- Mo1 Re1 Se4 (P-6m2): PET-OMAD-S (machine-learned potential) (remark: doubtful: it includes the strain energy of another functional's geometry) ΔHf -0.42 eV per atom
- Sr4RuIrO8 (C2/m): DFT-PBEsol magnetic moment 0.10 μ_B/atom
- Ge1 Mn1 O3 (R3c), at 2.5 gigapascals: DFT (r2SCAN) (remark: not the ground state) computed band gap 0.71 eV
- ordered V3Ge0.5Si0.5 (Pm-3), +2.4% strain applied along the [001] axis: r2SCAN+rVV10 electronic density of states near the Fermi level (within about 0.2 eV) 1.238 states/eV per atom